Simulation summary

According to one-shot HSE06 on r2SCAN+rVV10 orbitals and geometries, a vacuum-separated ZrO2 (110) slab containing 8 cation planes and constructed from the non-centrosymmetric orthorhombic structure (space group Pca2_1) (polar c axis, coverage of 3 HCl per 37 Å² on each face) (remark: not checked against measurements; sensitive to the arrangement of H) has an ionisation energy minus that of the adsorbate-free film (taken from the bulk valence band edge, mean of both sides) of 2.56 eV.
According to one-shot HSE06 on r2SCAN+rVV10 orbitals and geometries, an isolated slab with 5 metal-atom layers built from bulk P21/c HfO2 in the (111) orientation (NH-for-O exchange at a coverage of 2 per 49 Å² on each surface) (remark: not checked against measurements; sensitive to the arrangement of H) has an ionisation energy minus that of the adsorbate-free film (taken from the bulk valence band edge, mean of both sides) of -1.03 eV.
At the one-shot HSE06 on r2SCAN+rVV10 orbitals and geometries level, a t-Hf0.5Zr0.5O2 (110) slab in vacuum (P42/nmc, 2 cation layers) (2 H2O adsorbed on each side of the slab per 26 Å² cell, Hf and Zr on alternating planes, indexed to a 3.6 × 3.6 × 5.2 Å bulk cell) (remark: not checked against measurements; the bare film was held to its symmetry; sensitive to the arrangement of H) shows an ionisation energy minus that of the adsorbate-free film (taken from the bulk valence band edge, mean of both sides) of -2.84 eV.